According to B3LYP-D4/C-PCM, the second transition state in the aqueous cleavage of the B-O bond of BF2-OSi(OH)3 (a cluster model of borosilicate glass) by two HF (3 further explicit waters, etchant at 1 mol/L, its parts already together, associative path; at this point: 2 H transfers) has a B-O distance (bond to the leaving group) of 1.504 Å and a magnitude of the imaginary frequency of 230 cm-1.